First-principles data

* a-SnO$_{2}$, one triplet O2 molecule: rev-vdW-DF2 on r²SCAN+rVV10 geometries (remark: not checked against measurements; a learned potential made the glass; the search can miss sites where the gas takes an electron or reacts) median over 5 cells of the minimum solution energy (relative to the free gas, negative if bound) 1.38 eV
* a-Ta$_{3}$N$_{5}$, one H2 molecule: rev-vdW-DF2 on r²SCAN+rVV10 geometries (remark: not checked against measurements; a learned potential made the glass; for the intact gas, which may also react with the glass) median over 5 cells of the minimum solution energy (relative to the free gas, negative if bound) 0.22 eV
* a-WO$_{3}$, one H2 molecule: r²SCAN+rVV10 (remark: not checked against measurements; a learned potential made the glass; its cells are open ones, with large voids; in some cells a structure isn't fully relaxed) median over 3 cells of the minimum solution energy (relative to the free gas, negative if bound) -0.13 eV, incorporation energy with zero-point correction at the most stable site (from the free gas, negative if exothermic, median over 3 cells) -0.06 eV
* amorphous Ta2O5, one Ne atom: r²SCAN on r²SCAN+rVV10 geometries (remark: not checked against measurements; a learned potential made the glass) median over 5 cells of the minimum solution energy (relative to the free gas, negative if bound) 0.01 eV
* a-MgSiO$_{3}$, one He atom: r²SCAN on r²SCAN+rVV10 geometries (remark: not checked against measurements; a learned potential made the glass) median over 5 cells of the minimum solution energy (relative to the free gas, negative if bound) 0.07 eV
* SiOₓ (amorphous, x = 1.5, cell formula Si$_{44}$O$_{66}$), one triplet O2 molecule: r²SCAN+rVV10 (remark: not checked against measurements; the glass is a bond-switching model; the search can miss sites where the gas takes an electron or reacts) median over 5 cells of the minimum solution energy (relative to the free gas, negative if bound) -0.32 eV, incorporation energy with zero-point correction at the most stable site (from the free gas, negative if exothermic, median over 5 cells) -0.29 eV
* a-Al$_{2}$O$_{3}$, one triplet O2 molecule: r²SCAN+rVV10 (remark: not checked against measurements; a learned potential made the glass; the search can miss sites where the gas takes an electron or reacts) median over 5 cells of the minimum solution energy (relative to the free gas, negative if bound) 0.43 eV, incorporation energy with zero-point correction at the most stable site (from the free gas, negative if exothermic, median over 5 cells) 0.48 eV
* amorphous Sc2O3, one Kr atom: rev-vdW-DF2 on r²SCAN+rVV10 geometries (remark: not checked against measurements; a learned potential made the glass) median over 5 cells of the minimum solution energy (relative to the free gas, negative if bound) 2.74 eV